* full-Heusler Ga₂IrLi (110) surface, 4.3 Å thick film: PET-OMat-S (machine-learned potential) surface energy σ 0.87 J m-2
* HfPtS2Te2 in Pm: rev-vdW-DF2 E_form -0.85 eV atom⁻¹
* WSSe in P-3m1, #164, nanosheet, 2 layers thick: DFT (PBE) (remark: doubtful: it includes the strain energy of another functional's geometry) cleavage energy Ecl -0.14 J m-2
* PbMgO₂ in P4mm, #99, neutral lead vacancy (site 1 of 3), pure-element reservoirs, 24-atom supercell: TPSS (remark: doubtful: it includes the strain energy of another functional's geometry) defect formation enthalpy ΔHf 3.18 eV
* karrooite (Ti₂MgO₅) in Cmcm, #63, (001)-oriented surface, 10.1 Å thick film: vdW-DF2 (remark: doubtful: it includes the strain energy of another functional's geometry) surface energy σ 1.17 J m-2
* Mg4OF6 in P42/nmc: SevenNet-0 (machine-learned potential) E_form -3.27 eV atom⁻¹
* SnSi₉ in Cm, #8, neutral antisite tin on the silicon sublattice (site 9 of 9), 30-atom supercell: BLYP theoretical E_LUMO − E_HOMO 0.133 eV
* Ti₃Zr₂N₅ in R-3m, #166: r²SCAN+D3(BJ) DOS near EF (about ±0.4 eV) 0.368 states/eV per atom
* NiP2O6 in P-31m, (11-20) surface, 6.7 Å film: DFT (r2SCAN) (remark: not the ground state) total magnetic moment per atom 0.22 μB/atom
* Al₈NiCo₃Fe₄ in Pm-3m, #221: DFT (PBE) (remark: doubtful) DOS near EF (about ±0.4 eV) 0.619 states/eV per atom
* AlSc₃YN₅ in Cm, #8: DFT-LDA (remark: doubtful: the gap is so narrow that the bands may be inverted) directionally averaged hole effective mass (harmonic mean) 0.400 m_0
* Ga₅As₄Sb in Cm, #8: DFT-LDA a-axis lattice constant 6.996 Å, lattice constant b 12.15 Å, cell parameter along the c axis 16.70 Å
* ZnMg₃O₄ (11-20) surface in R-3m, #166, 7.5 Å thick film: DFT-LDA conduction band minimum below the vacuum level 3.70 eV
* AlGa₃In₂AsP₅ in P1, #1: DFT (PBE) E_form -0.37 eV atom⁻¹
* B20 CoSi in P213, (001) surface, 4.4 Å film: DFT (r2SCAN) theoretical Eg 0.00 eV
* Sn2W2S4Te3Se in P3m1: DFT (r2SCAN) (remark: doubtful: it includes the strain energy of another functional's geometry) excess enthalpy over a mechanical mixture of P3m1 SnWS₂Se₂ and P3m1 SnWS₂Te₂ 20.04 meV per atom
* NbTaTiC₃ in Imm2, #44, neutral antisite niobium on the titanium sublattice, pure-element reservoirs, 30-atom supercell: vdW-DF-cx (remark: doubtful: it includes the strain energy of another functional's geometry) defect formation enthalpy ΔHf 1.07 eV
* CuAu-ordered GaAlN₂ in P-4m2, #115: PBE+D3 (remark: doubtful: it includes the strain energy of another functional's geometry) excess enthalpy over a mechanical mixture of F-43m GaN and F-43m AlN -36.76 meV per atom
* AgLi₂ in R3m, #160: DFT (PBE) DOS near EF (about ±0.2 eV) 0.367 states/eV per atom, average electron speed at the Fermi level 8.776 10⁵ m/s, Voigt–Reuss–Hill shear modulus 9.73 GPa, Young's modulus (Voigt–Reuss–Hill average) 26.41 GPa, C11 50.59 GPa, C12 33.12 GPa
* Bi4S3Te3 in Cm, (010) surface, 4.2 Å film: RPBE+D3 VBM depth below vacuum 4.72 eV
* pyrite-type PdSe₂ (001) surface, 9.4 Å thick film: DFT (PBE) DOS near EF (about ±0.2 eV) 0.416 states/eV per atom
* ScGaO3 in R3c: DFT (r2SCAN) theoretical smallest valence-to-conduction band gap at the same k-point 4.715 eV
* Sn₂Ge₂S₄TeSe₃, nanosheet: PET-MAD-S 1.6 (machine-learned potential) E_form -0.26 eV atom⁻¹
* Mo₄SSeTe₆ in Pm, #6, antimony substitutional on tellurium (site 1 of 6), 16.7% Sb doping: rev-vdW-DF2 a-axis lattice constant 5.987 Å, lattice constant b 3.439 Å, cell parameter along the c axis 13.63 Å, average of the 3 shortest interatomic distances from the doping site 2.754 Å, per-atom volume change ΔV/V0 -2.038 %